Calculated properties

monoclinic PtRu2NiGe4 (Pm, no. 6) | WC (remark: doubtful: it includes the strain energy of another functional's geometry) | ΔH_f: -0.34 eV/atom
Rb2K2CdP2 (R-3m) | BEEF-vdW | ΔH_f: -0.35 eV/atom
tetragonal Cd3MgS3Se (P4/mmm, no. 123) | SOGGA (remark: doubtful: it includes the strain energy of another functional's geometry) | ΔH_f: -0.69 eV/atom
Li2PbF6 (P-31m) | DFT-r2SCAN | ΔH_f: -2.66 eV/atom
hexagonal Ti2PtPdGa2 (P-6m2, no. 187) | DFT-HSE06 (remark: doubtful: it includes the strain energy of another functional's geometry) | ΔH_f: -0.84 eV/atom
cubic SrPtAl (P213, no. 198) | DFT-r2SCAN | ΔH_f: -0.95 eV/atom
Nb3Mo2Cu2 (R3m) | mBEEF (remark: doubtful: it includes the strain energy of another functional's geometry) | ΔH_f: 0.33 eV/atom
tetragonal NaMnSb2 (P4/nmm, no. 129) | DFT-PBEsol | ΔH_f: -0.05 eV/atom
orthorhombic Sc5Sb4Te (Immm, no. 71) | MACE-MPA-0 (machine-learned potential) | ΔH_f: -1.00 eV/atom
tetragonal MnCdS2 (P-4m2, no. 115) | r2SCAN+rVV10 (remark: not the ground state) | ΔH_f: -0.77 eV/atom
orthorhombic CoAl2SO8 (Cmmm, no. 65) | DFT-PBEsol | ΔH_f: -1.82 eV/atom
PbHgSeTe (P4mm) | DFT-PBEsol | ΔH_f: -0.22 eV/atom
rhombohedral Lu2TeS (R-3m, no. 166) | DFT-r2SCAN | ΔH_f: -1.71 eV/atom
tetragonal Nb2MoPt (P4/mmm, no. 123) | DFT-HSE06 | ΔH_f: -0.38 eV/atom
Ba3ScAlO6 (Cmcm) | vdW-DF2 (remark: doubtful: it includes the strain energy of another functional's geometry) | ΔH_f: -3.28 eV/atom
Cd5ZnS4Te2 (P3m1) | DFT-HSE06 | ΔH_f: -0.65 eV/atom
BaMg2O3 (Immm) | TM (remark: doubtful: it includes the strain energy of another functional's geometry) | ΔH_f: -2.74 eV/atom
cubic Ba2AlBiO6 (Fm-3m, no. 225) | DFT-HSE06 | ΔH_f: -2.29 eV/atom
tetragonal MgPd4Zn3 (P4/mmm, no. 123) | r2SCAN+rVV10 (remark: doubtful: it includes the strain energy of another functional's geometry) | ΔH_f: -0.63 eV/atom
Ca2YSe3 (P-3m1) | RPA@r2SCAN | ΔH_f: -2.15 eV/atom
tetragonal HgZnO2 (I41/amd, no. 141) | DFT-r2SCAN | ΔH_f: -0.83 eV/atom
orthorhombic LaTiNO2 (Pmma, no. 51) | DFT-PBEsol | ΔH_f: -2.81 eV/atom
monoclinic SnH7N3O3 (P21/c, no. 14) | rVV10 | ΔH_f: -0.18 eV/atom
tetragonal TaZnAl2 (I4/mmm, no. 139) | DFT-r2SCAN | ΔH_f: -0.22 eV/atom
Sr2BiI (P4/mmm) | DFT-r2SCAN | ΔH_f: -1.48 eV/atom
cubic YCu7O12 (Im-3, no. 204) | DFT-r2SCAN | ΔH_f: -1.04 eV/atom
tetragonal MnFePtNi (P4mm, no. 99) | PET-OMat-S (machine-learned potential) (remark: not the ground state) | ΔH_f: -0.10 eV/atom
Mg2NiO4 (Cmmm) | DFT-r2SCAN | ΔH_f: -2.20 eV/atom
tetragonal TaNi5Al4 (P4/mmm, no. 123) | MACE-MPA-0 (machine-learned potential) | ΔH_f: -0.57 eV/atom
triclinic HfZr2S5Te (P1, no. 1), P1-ordered, unlike-pair fraction 44% | PET-OMat-S+D3(BJ) (machine-learned potential) | ΔH_f: -1.53 eV/atom
rhombohedral BaCa3Rh6Cu2 (R3m, no. 160) | DFT-HSE06 | ΔH_f: -0.32 eV/atom
monoclinic ScC2 (C2/m, no. 12) | DFT-r2SCAN | ΔH_f: -0.47 eV/atom